Calculated properties

With r2SCAN+rVV10, we obtain for SiH2(NEt2)2 adsorbed on a free monolayer of MoS2, with one top S in 16 missing (coverage 0.72 per nm², intact) (remark: the gap nearly closes, so it's sensitive to the cell and method) a shortest nonbonded H···S distance between adsorbate H and surface S of 2.71 Å and a largest adsorption-induced change in Si-N bond length of 0.010 Å.